DFT results

Crystal & System & Theory & Remark & Result \\
\hline
clean Si(111)-2×2 adatom surface & reaction SiH4(g) → SiH3* + H* (dissociative adsorption; SiH3 goes to the Si rest atom and H to the Si adatom) at an adatom and the nearest rest atom (bare Si and bare Si), A = 1.54 nm² per surface cell & transition-state theory on RPBE//r2SCAN+rVV10 & r2SCAN+rVV10 missed its lab check on barriers & log₁₀ of the rate of crossing the barrier from the gas, per free site, in s⁻¹, at p = 1 Torr and T = 400 °C -3.1; log₁₀ of the rate of crossing the barrier from the gas, per free site, in s⁻¹, at p = 1 Torr and T = 600 °C -1.6; log₁₀ of the rate of crossing the barrier from the gas, per free site, in s⁻¹, at p = 1 Torr and T = 800 °C -0.5; log₁₀ of the rate of crossing the barrier from the gas, per free site, in s⁻¹, at p = 1 Torr and T = 1000 °C 0.2 \\
otherwise H-passivated Si(110) surface & reaction PH3(g) → PH2* + H* (dissociative adsorption) at two bonded surface atoms (bare Ge and bare Ge), A = 1.25 nm² per surface cell & transition-state theory on rev-vdW-DF2//r2SCAN+rVV10 & r2SCAN+rVV10 missed its lab check on barriers & log₁₀ of the rate of crossing the barrier from the gas, per free site, in s⁻¹, at p = 1 Torr and T = 400 °C 1.4; log₁₀ of the rate of crossing the barrier from the gas, per free site, in s⁻¹, at p = 1 Torr and T = 600 °C 1.6; log₁₀ of the rate of crossing the barrier from the gas, per free site, in s⁻¹, at p = 1 Torr and T = 800 °C 1.8; log₁₀ of the rate of crossing the barrier from the gas, per free site, in s⁻¹, at p = 1 Torr and T = 1000 °C 2.0; log10 k_ads→TS (k in s⁻¹) at 400 °C 7.0; log10 k_ads→TS (k in s⁻¹) at 600 °C 8.2 \\
hydroxylated α-quartz SiO2(0001) (9.7 geminal silanols/nm²) & etch step (*O)2SiF2 + MeOH(g) → (*O)SiF2(OCH3) + *OH (MeOH breaking the Si-O back bond), simulation cell of 1.44 nm² & transition-state theory on RPBE//r2SCAN+rVV10 & r2SCAN+rVV10 missed its lab check on barriers; a higher saddle may lie on the way & base-10 logarithm of the reaction rate in s⁻¹ per unoccupied site, starting from the gaseous reactant at 1 Torr and 250 °C -12.0; base-10 logarithm of the reaction rate in s⁻¹ per unoccupied site, starting from the gaseous reactant at 1 Torr and 600 °C -6.7; log10 of the elementary-step rate constant in s⁻¹ from the adsorbed state at T = 25 °C -14.7; log10 of the elementary-step rate constant in s⁻¹ from the adsorbed state at T = 250 °C -3.6; log10 of the elementary-step rate constant in s⁻¹ from the adsorbed state at T = 600 °C 2.4 \\
β-Si3N4(0001) with 6.0 NH2 and 6.0 NH per nm² & reaction N-SiH(NMe2)2* + H → N-SiH(NMe2)(NMeCH2)* + H2 (hydrogen abstraction by a radical; following N-H* + SiH(NMe2)3 → N-SiH(NMe2)2* + HNMe2; the grafted Si is bonded to one NH of the surface), 1.50 nm² cell & transition-state theory on ωB97M-V//r2SCAN+rVV10 with a CCSD(T) cluster correction & not checked against measurements & log₁₀ of the rate of crossing the barrier from the gas, per free site, in s⁻¹, at p = 1 Torr and T = 100 °C 2.9; log₁₀ of the rate of crossing the barrier from the gas, per free site, in s⁻¹, at p = 1 Torr and T = 200 °C 3.4; log₁₀ of the rate of crossing the barrier from the gas, per free site, in s⁻¹, at p = 1 Torr and T = 300 °C 3.8; log₁₀ of the rate of crossing the barrier from the gas, per free site, in s⁻¹, at p = 1 Torr and T = 400 °C 4.0 \\
clean Ge(111)-2×2 adatom surface & reaction PH3(g) → PH2* + H* (dissociative adsorption; PH2 goes to the Ge rest atom and H to the Ge adatom) at an adatom and the nearest rest atom (bare Ge and bare Ge), A = 1.66 nm² per surface cell & transition-state theory on r2SCAN+rVV10 & this method missed its lab check on barriers & log₁₀ of the rate of crossing the barrier from the gas, per free site, in s⁻¹, at p = 1 Torr and T = 300 °C 1.7; log₁₀ of the rate of crossing the barrier from the gas, per free site, in s⁻¹, at p = 1 Torr and T = 400 °C 1.8; log₁₀ of the rate of crossing the barrier from the gas, per free site, in s⁻¹, at p = 1 Torr and T = 500 °C 1.9; log10 k_ads→TS (k in s⁻¹) at 300 °C 10.5 \\